Computed values

gaseous PtF3, name: platinum trifluoride by binary-encounter-Bethe (BEB) theory on G0W0 levels//ωB97X-D3(BJ) (remark: not checked against measurements) => total electron-impact ionization cross section at 12 eV 0.00471 Å², total electron-impact ionization cross section at 15 eV 0.405 Å², total electron-impact ionization cross section at 20 eV 2.00 Å², total electron-impact ionization cross section at 30 eV 4.83 Å², total electron-impact ionization cross section at 50 eV 7.63 Å², total electron-impact ionization cross section at 70 eV 8.70 Å²